According to PBEsol on rescaled r2SCAN geometries, iodine trapped by the nickel vacancy in cubic NiAl (Pm-3m, #221) (I next to 8 Al and 6 Ni, including the vacancy's formation, I taken from I2 gas, removed Ni referred to the pure element) (remark: not checked against measurements) has a solution energy without ZPE correction of 5.92 eV and a heat of solution with the ZPE correction calculated in r2SCAN of 5.94 eV.
At the r2SCAN+rVV10 level, the band of the antisymmetric C-H stretch of CH3 bonded to C (4 modes per cell) at the reacting site after the step O-SiMe3* + AlMe2(OiPr) → O-AlMe(OiPr)* + SiMe4 (earlier: SiMe3(NMe2) binds at O-H and loses NMe2 as HNMe2) on (101) surface of α-cristobalite SiO2 with 4.9 Q³ silanols/nm² (1.6 nm² cell) (remark: not checked against measurements; the product may have lower forms) shows an IR intensity per cell with the field normal to the surface of 23 km/mol.
According to rev-vdW-DF2//r2SCAN+rVV10, the reaction 1/2 H2(g) → H(surface) on H-terminated Ge(110) (one H per top Ge atom) with 8.8 H per nm² additionally adsorbed (1.36 nm² cell) (remark: r2SCAN+rVV10 missed its lab check on metals; a rebuilt layer, which a real surface needn't reach) has a mean differential reaction energy over the range from zero to this coverage of 0.22 eV.
According to LAK on r2SCAN geometries, InGaZnO4 (R3m) with H on 1% of the O sites (4.9×10²⁰ cm⁻³) (crystal with Ga and Zn in separate layers, periodic array of neutral dopants, site beside 1 Ga and 3 Zn, at the undoped r2SCAN lattice, no spin-orbit coupling) (remark: not checked against measurements) has a Fermi level position above the CBM of 0.702 eV.
At the r2SCAN+rVV10 + harmonic transition-state theory on rescaled rev-vdW-DF2 geometries and vibrations level, Cl penetration into γ-TiAl through its Al-terminated (110) surface (indices of the four-atom cell, 1.5 Cl atoms/nm², from its most stable site up to 2.15 Å deep to that 2.15 to 5 Å deep) (remark: not checked against measurements; the slab may have a lower magnetic state; metastable, as a structure with a displaced host atom lies lower; a lower minimum on the outer side makes the barrier from there higher; the saddle leads to a state with a displaced host atom) shows a log₁₀(k/s⁻¹) at 200 °C of -8.1, a log₁₀(k/s⁻¹) at 300 °C of -4.4 and a log₁₀(k/s⁻¹) at 400 °C of -1.8.
According to HSE06 (partly with r2SCAN force constants) + T-matrix and Boltzmann transport, Ni_i in B3 AlP (neutral, 1e20 defects/cm³, 300 K, relaxation-time approximation) (remark: the same calculation in r2SCAN missed its lab check; rough, as an atom is too loosely held to be harmonic) has an upper cutoff frequency for 50% of the cumulative phonon thermal conductivity of 3.1 THz and a phonon MFP Λ at κ_cum/κL = 50% of 140 nm.
According to DD-PBE0 on HSE06 geometries, the (Y_Hf + Ta_Hf) complex in ordered Hf0.5Zr0.5O2 (Pc, #7) (polar orthorhombic phase, Hf and Zr in alternate (001) planes, charge +1, spin 1/2, about C1 symmetry) (remark: a lower, rearranged state exists) has a sum of Hf atomic spin populations of -0.03 electrons, a sum of O atomic spin populations of 1.04 electrons, a sum of Ta atomic spin populations of 0.00 electrons, a sum of Y atomic spin populations of 0.00 electrons and a sum of Zr atomic spin populations of -0.01 electrons.
According to r2SCAN + one-dimensional multiphonon theory with HSE06 coupling, Cu on Si's site in 3C-SiC (F-43m) (net spin 2 μB at charge -1 and 1 μB at charge -2) (remark: the spin is unsure; from an extrapolated curve; other routes probably dominate; such values missed their lab check badly, and real capture can be far faster) has a σp(T = 300 K) for direct multiphonon capture of a hole at a defect of charge -2 of 3.4e-23 cm².